Calculated properties

Q: What does r2SCAN on HSE06 geometries give for Ir on Zr's site in monoclinic ZrO2 (P21/c) (charge +1, spin 1, about C1 symmetry, nucleus: Zr with 7 O at 2.04 to 2.27 Å, 3.21 Å from the atom with the most spin) (remark: hardly checked against measurements for such a metal; the ground state is unsure; the isotropic part is numerically unsure by about 3 MHz; the isotropic part lacks core polarization; in a test radical the isotropic part was over 25% off the all-electron value)?
A: The isotropic ⁹¹Zr hyperfine coupling a is -10.0 MHz.

Q: What does r2SCAN on HSE06 geometries give for Sr on Hf's site next to interstitial H in HfZrO4 (Pc) (polar orthorhombic phase, Hf and Zr in alternate (001) planes, charge 0, spin 1/2, about C1 symmetry, nucleus: Zr with 7 O at 2.02 to 2.31 Å, 2.1 Å from the atom with the most spin) (remark: this charge is never the stable one; the isotropic part is numerically unsure by about 3 MHz; the isotropic part lacks core polarization; in a test radical the isotropic part was over 25% off the all-electron value)?
A: The isotropic ⁹¹Zr hyperfine coupling a is 12.9 MHz.